Computed values

Within HSE06+D3(BJ), VSTe (R-3m) is found to have a lowest zone-center optical phonon frequency (negative if imaginary) of 34.76 1/cm.
tetragonal Au2GaZr (I4/mmm, tetragonal) was studied in HSE06 (remark: doubtful: it includes the strain energy of another functional's geometry), where its formation energy from the elements equals -0.5 eV/atom.
orthorhombic BaCaGe6Ir2 (Amm2, orthorhombic) (P = 6 GPa) was studied in r2SCAN+SOC, where its atomic volume equals 19 A^3/atom.
Hg4STeSe2 (Cm) was studied in LDA, where its atomic volume equals 29 A^3/atom.